Simulation summary

Task: estimate the r2SCAN+SOC result for Mg₂YGe₂ (I4/mmm).
Answer: density of states N(E) averaged over approximately E_F ± 0.4 eV 0.382 states/eV per atom

Q: What does Stillinger-Weber (force field) give for CdHg₃ZnSe₅ (Imm2)?
A: The lowest q = 0 optical phonon frequency ν_opt (minus sign if imaginary) is 36.65 cm^-1.

Q: What does r2SCAN+rVV10 give for Ge substituting for Ga in CuCd2GaS4 (Cm) (1 in 4) (remark: doubtful)?
A: The net spin magnetisation per cell is 0.333 Bohr magnetons and the maximum local spin moment is 0.057 Bohr magnetons.

Task: estimate the HISS result for an ultrathin sheet of Re₂SSe₃ (P1̄) (2 layers).
Answer: theoretical direct gap E_g,dir 2.046 eV

Q: What does r²SCAN give for the (100) surface of Re3Ru (Imm2) (5.5 Å film)?
A: The work function is 4.73 eV.

Task: estimate the HISS result for Hf₃Pd₄Bi₂Sb₂ (Fmm2).
Answer: theoretical largest spacing between adjacent energy levels near the Fermi level 0.550 eV and theoretical occupied-unoccupied gap 0.550 eV

Q: What does DFT-LDA give for Ga_Al in Ti₆Al₂N (P3̄m1) (1 in 6)?
A: The density of states N(E) averaged over approximately E_F ± 0.4 eV is 1.020 states/eV per atom.

Q: What does HSE06+D3 give for HfS₂ (hafnium disulfide) (R3̄m)?
A: The lattice parameter along the a axis is 3.618 angstrom, the c is 18.42 angstrom, the mass per unit volume is 5.790 g/cm^3, the mean nearest-neighbor separation is 2.532 angstrom and the average interlayer spacing is 6.139 angstrom.
When HfS2 (hexagonal, P-3m1) is measured, the density is 6.03 g/cm³ (theoretical density).

Q: What does HSE give for the (110) surface of Nb2Ru3In (P4/mmm) (6.7 Å film)?
A: The theoretical bandgap energy is 0.00 eV.

Q: What does PET-OMat-S (machine-learned potential) give for Ag2Ga2TeSe3 (P1)?
A: The cell volume per atom is 27.2 A^3/atom.

Q: What does HSE give for KTlI2 (R-3m)?
A: The lattice parameter along the a axis is 5.042 angstrom, the c is 24.77 angstrom, the mass per unit volume is 4.543 g/cm^3, the mean nearest-neighbor separation is 3.567 angstrom and the shortest interatomic contact is 3.565 angstrom.

Task: estimate the DFT-LDA result for Mo_Nb in NbCo₅ (F4̄3m) (1 in 4).
Answer: density of states N(E) averaged over approximately E_F ± 0.4 eV 1.529 states/eV per atom, spin polarisation in the vicinity of the Fermi level -54.81 %, net spin magnetisation per cell 19.35 Bohr magnetons and maximum local spin moment 1.489 Bohr magnetons

Task: estimate the WC result for CaNi₂P₄ (Fddd).
Answer: density of states N(E) averaged over approximately E_F ± 0.4 eV 0.386 states/eV per atom

Q: What does DFT-LDA give for Mg_Cu in SrCu₄As₂ (P4₂/mnm) (1 in 16) (remark: doubtful: it includes the strain energy of another functional's geometry)?
A: The ΔE_sub is -0.59 eV.

Q: What does rev-vdW-DF2 give for Hf₂VPtSe₆Te₂ (Pm)?
A: The density of states N(E) averaged over approximately E_F ± 0.4 eV is 0.410 states/eV per atom, the spin polarisation in the vicinity of the Fermi level is 54.38 %, the maximum local spin moment is 1.389 Bohr magnetons and the energy of mixing ΔE_mix (reference states: HfPtSe₃Te and HfVSe₃Te, both in space group Pm) is 9.456 meV per atom.

Task: estimate the PBEsol+D3(BJ) result for a (010) slab of CdZn₂S₃ (Cc) (5.9 Å film).
Answer: CBM depth below vacuum 3.80 eV